HSE06@PBE gives Ca$_{3}$PH$_{3}$ in Pm$\bar{3}$m a calculated smallest direct gap of 4.050 eV.
HSE06 gives Hf$_{2}$ZrSe$_{6}$ (hafnium zirconium selenide) in P$\bar{3}$1m (under an applied pressure of 6 GPa) (remark: doubtful: the gap is so narrow that the bands may be crossed or inverted) a calculated smallest direct gap of 1.482 eV.
PBEsol+D3(BJ) predicts that GeSiO$_{4}$ in P2$_{1}$2$_{1}$2 (biaxial ε$_{∥}$ = +2.4%, (100) plane) has a calculated smallest direct gap of 2.636 eV.
PBE0@PBE predicts that LuF$_{3}$ (lutetium(III) fluoride) in P$\bar{3}$m1 (shear strain of +3% between the [1$\bar{1}$00] and [11$\bar{2}$0] directions) has a calculated smallest direct gap of 11.01 eV.